DFT-r2SCAN gives hexagonal GdPdP (space group P6_3/mmc) a formation enthalpy of -1.4 eV/atom.

r²SCAN+rVV10 predicts that orthorhombic NaCuS (space group Cmcm) has a formation enthalpy of -0.7 eV/atom.

DFT-r2SCAN gives cubic Pd2HgIn (space group Fm-3m) a formation enthalpy of -0.4 eV/atom.

DFT-r2SCAN gives tetragonal Ta2Os5IrB (space group P4/nmm) a formation enthalpy of -0.4 eV/atom.

DFT-r2SCAN predicts that triclinic Pb2HgCrO6 (space group P-1) has a formation enthalpy of -1.4 eV/atom.

r²SCAN+U gives hexagonal vanadium dioxide (space group P6_122) a formation enthalpy of -2.3 eV/atom. As measured, VO2 (alpha, monoclinic, P21/c) has a formation enthalpy of -717.6 kJ/mol (298 K).

r²SCANh predicts that tetragonal LuBiO3 (space group P4/nmm) has a formation enthalpy of -2.5 eV/atom.

DFT-r2SCAN predicts that cubic MgVMnH6 (space group F-43m) has a formation enthalpy of -0.1 eV/atom.

r²SCAN+U gives Sr4Fe3ZrO12 (space group R-3) a formation enthalpy of -2.6 eV/atom.

DFT-PBE gives monoclinic AgS4 (space group C2/c) a formation enthalpy of 0.0 eV/atom.

DFT-PBE gives Ba2PCl (space group R-3m) a formation enthalpy of -1.7 eV/atom.

DFT-r2SCAN gives TiP-type HfP (space group P63/mmc) a formation enthalpy of -1.4 eV/atom.